DFT results

[r²SCAN] Mg2Cu on GaN(0001): interface energy = 1.13 J/m²
[r²SCAN+rVV10] Fm-3m Au(100)/Ibam SiSe2(110) stack: shortest distance across = 2.72 Å, interface dipole = 1.13 eV
[HSE06 + SOC] interface of InxGa1−xSb (x = 0.125) with AlxGa1−xSb (x = 0.375) grown on GaSb(001): electron barrier from the first layer into the second = 0.396 eV, hole barrier from the first layer into the second = 0.210 eV, calculated first layer's gap = 0.453 eV, calculated second layer's gap = 1.058 eV
[r²SCAN+rVV10 with HSE06 band edges] P63/mmc Ta2GaC(0001) deposited on P42/mmc PtS(101) (remark: this method failed a lab check: a barrier's change between two metals on one substrate): electron barrier = 0.87 eV, hole barrier = 0.70 eV